Computed values

compound	space group	case	functional	remark	result
Co3PtSi4	R3	+2% axial strain in the [0001] direction	LAK	-	density of states within about 0.2 eV of the Fermi level 0.433 states/eV per atom
CoNiSnSi	P4mm	-	AM05	doubtful	density of states within about 0.2 eV of the Fermi level 0.558 states/eV per atom
RhPtAl2	C2/m	on the lattice of RhCuAl2	PBE	-	density of states within about 0.2 eV of the Fermi level 0.522 states/eV per atom; mean Fermi velocity 5.619 10⁵ m/s
SrPd2Ge2	I4/mmm	-	optB88-vdW	-	density of states within about 0.2 eV of the Fermi level 0.569 states/eV per atom